DFT results

Task: estimate the DFT (HSE06) result for AgCoF3 [R-3c, No. 167] (start: HSE06).
Answer: bandgap of the HSE06 calculation used as input to G0W0 3.00 eV